{"compound": "Sc₅Bi₄Te", "space_group": "Immm, orthorhombic", "method": "GAM", "near-Fermi-level density of states (DOS, window half-width ≈ 0.2 eV) [states/eV per atom]": 0.347}
{"compound": "Zr3NiGe2Si2", "space_group": "Pmm2", "system": "at 10 GPa", "method": "BEEF-vdW", "theoretical bandgap [eV]": 0.0}